Crystal, Space group, Case, Theory, Result, experiment
Rb2SBr3I3, R3m, -, HSE06, calculated largest eigenvalue gap in the neighborhood of the Fermi level 1.456 eV; calculated HOMO-LUMO gap 1.456 eV, -
ordered In0.25Ga0.25Al0.5N, Pm, -, HSEsol, calculated largest eigenvalue gap in the neighborhood of the Fermi level 2.744 eV; calculated HOMO-LUMO gap 2.744 eV, -
SrCa3Hg2Sn2, P-4m2, -, PBE0@PBE, calculated largest eigenvalue gap in the neighborhood of the Fermi level 0.731 eV; calculated HOMO-LUMO gap 0.731 eV, -
wadsleyite (Mg2SiO4), Imma, -, HSE06@PBE, calculated largest eigenvalue gap in the neighborhood of the Fermi level 6.612 eV; calculated HOMO-LUMO gap 6.612 eV, "Mg2SiO4 (forsterite, Pnma): band gap 8.7 eV (300 K, normal-incidence specular reflectance)"
ordered Hf0.75Zr0.25S2, C2/m, "Br_S (site 1 of 4), Br doping level: 6.25%", PBE+D3(BJ), calculated largest eigenvalue gap in the neighborhood of the Fermi level 0.706 eV; calculated HOMO-LUMO gap 0.000 eV, -
InGaO3, R3c, -, HSE06@PBE, calculated largest eigenvalue gap in the neighborhood of the Fermi level 3.292 eV; calculated HOMO-LUMO gap 3.292 eV, "InGaO3 (β-Ga2O3 type, C2/m): band gap 3.3 eV (approximate)"
In3GaSe4, P3m1, "Te substituting for Se (site 4 of 4), 1 in 16", r²SCAN+D3(BJ), calculated largest eigenvalue gap in the neighborhood of the Fermi level 0.706 eV; calculated HOMO-LUMO gap 0.706 eV, -
cristobalite-like GeSe2, I-42d, "Al_Ge, Al doping level: 10%", r2SCAN, calculated largest eigenvalue gap in the neighborhood of the Fermi level 1.471 eV; calculated HOMO-LUMO gap 0.000 eV, "undoped GeSe2 (amorphous): optical gap 2.18 eV (298 K, Tauc gap)"
KPd2O3, R-3m, "neutral V_O, 24-atom supercell", HSE06@PBE, calculated largest eigenvalue gap in the neighborhood of the Fermi level 0.915 eV; calculated HOMO-LUMO gap 0.915 eV, -
KNbCl6, P21, "Hf_Nb, 1 out of 4", PBE0, calculated largest eigenvalue gap in the neighborhood of the Fermi level 2.534 eV; calculated HOMO-LUMO gap 0.944 eV; M_tot per cell 1 μ_B; largest local magnetic moment (spin contribution) 0.152 μ_B, -
Al3PAs2, Imm2, "C_P, 1 out of 5", LDA, calculated largest eigenvalue gap in the neighborhood of the Fermi level 1.154 eV; calculated HOMO-LUMO gap 0.000 eV, -
rock-salt MgSe, -, "As_Se, 1 out of 16", PBE+D3(BJ), calculated largest eigenvalue gap in the neighborhood of the Fermi level 1.365 eV; calculated HOMO-LUMO gap 0.000 eV, "undoped MgSe (zincblende, F-43m): band gap 4.0 eV"